* Sn-doped Si3Ge (P-4m2, 2.08% of Ge sites substituted, 2.5×10²⁰ cm⁻³), ordered alloy, periodic array of neutral dopants, at the undoped r2SCAN lattice, no spin-orbit coupling: r2SCAN (remark: not checked against measurements) electron–dopant scattering potential (rms matrix element × cell volume) for states 0.38 Å⁻¹ apart and 0.18 eV from the band edge 17 eV Å³
* SnO2 (P42/mnm) with Sb on 4.17% of the Sn sites (1.1×10²¹ cm⁻³), periodic array of neutral dopants, at the undoped r2SCAN lattice, no spin-orbit coupling: LAK on r2SCAN geometries (remark: not checked against measurements) electron–dopant scattering potential (rms matrix element × cell volume) for states 0.65 Å⁻¹ apart and 1.50 eV from the band edge 97 eV Å³
* SiGe (F-43m) with Bi on 1.56% of the Si sites (3.7×10²⁰ cm⁻³), ordered alloy, periodic array of neutral dopants, at the undoped r2SCAN lattice, no spin-orbit coupling: LAK on r2SCAN geometries (remark: not checked against measurements) electron–dopant scattering potential (rms matrix element × cell volume) for states 0.57 Å⁻¹ apart and 0.04 eV from the band edge 62 eV Å³